Simulation summary

## O vacancy near the interface of amorphous Al2O3 on one-layer WSe2, a-Al2O3 side, 5.5 Å from interface 2, site with 3 Al nearest neighbors
HSE06+D3(BJ) results
remark: one site in one model; one charge is only metastable; includes a wider rearrangement of the stack; an unsure charge correction; a lower structure may be missing; this method missed its lab check
CTL (+2/+1) referenced to the VBM of single-layer WSe2: 2.06 eV
EC − ε(+2/+1) for monolayer WSe2: -0.31 eV
(+2/+1) charge transition level above the VBM of amorphous Al2O3: 4.37 eV
EC − Et (+2/+1, a-Al2O3): 1.07 eV